{"compound": "C4GaTi8", "space_group": "I4/m", "system": "Te interstitial (Te_{i})", "method": "DFT-r2SCAN", "remark": "with one Ga atom pushed out of its site", "volume that one added Te atom takes up [Å³]": 26.2}
{"compound": "B-type dysprosium oxide", "system": "Te interstitial (Te_{i})", "method": "DFT-r2SCAN", "remark": "4f moments left out", "volume that one added Te atom takes up [Å³]": 29.4, "change of the cell's net moment with one Te atom added [μB]": 0.00}